Simulation summary

Calculations on a cubic Cu3TaS4 (110)/rhombohedral Ga2O3 (01-12) stack with r2SCAN+rVV10 yield a work of separation of 0.70 J/m², a shortest distance across of 1.92 Å and an interface dipole of 1.16 eV.
Calculations on Fm-3m DyH2(110) on F-43m ScPdSb(110) with r2SCAN+rVV10 (remark: this method failed a lab check: work of separation) yield a work of separation of 1.51 J/m².
Calculations on AlAs1−xSbx (x = 0.875)/InxGa1−xAs (x = 0.8125), pseudomorphic on InP(001) with HSE06 + spin-orbit coupling yield an electron barrier from the first layer into the second of -1.021 eV, a hole barrier from the first layer into the second of 0.266 eV, a computed first layer's gap of 1.176 eV and a computed second layer's gap of 0.421 eV.
With r2SCAN with HSE06 band edges, we obtain for the Re–AlP (001) interface (remark: this method failed a lab check: a barrier's change between two contacts on one III–V crystal; this method failed a lab check: a barrier's change between two nitrides or other such compounds on Si or Ge) an electron barrier of 0.59 eV and a hole barrier of 1.66 eV.